First-principles data

LaScF6 [Fm-3m]
functional: SevenNet-l3i5 (machine-learned potential)
Voigt–Reuss–Hill shear modulus: 24.82 GPa
Young's modulus (Voigt–Reuss–Hill average): 68.20 GPa
C11: 200.1 GPa
C12: 35.34 GPa
C44: 7.69 GPa
Poisson's ratio (Voigt–Reuss–Hill average): 0.374

zirconium(IV) sulfide (ZrS2) [R-3m], +3% (0001) biaxial strain, out-of-plane dimension fixed
functional: MACE-MPA-0+D3(BJ) (machine-learned potential)
strain energy Es: 19.90 meV/atom
⟨σ∥⟩ (tension positive): 4.257 GPa

Rb2Na2SeTe [P4mm]
functional: PBEsol
mean electronic dielectric constant ε∞: 4.191
directionally averaged long-wavelength refractive index: 2.047
optical birefringence (extraordinary minus ordinary): -0.018

La2CuNiSb2 [P-6m2]
functional: r2SCAN
E_f: -0.9 eV per atom

MgGaTlSe2Te2 [C2], shear strain of +4.5% between the [001] and [010] directions
functional: r2SCAN
lowest ω_opt(Γ) (< 0 if imaginary): 50.46 1/cm

Sc2RuAl [P4/mmm], pressure: 1.5 GPa
functional: r2SCAN
near-Fermi-level density of states (DOS, window half-width ≈ 0.2 eV): 0.389 states/eV per atom
mean carrier speed at the Fermi energy: 5.180 10⁵ m/s

MgIr2In [Fm-3m]
functional: r2SCAN
cell volume per atom: 16 Å³/atom

Ga2AlP3 [I-4m2], +1.5% (001) biaxial strain
functional: PET-OMat-S (machine-learned potential)
strain energy Es: 3.655 meV/atom
⟨σ∥⟩ (tension positive): 1.836 GPa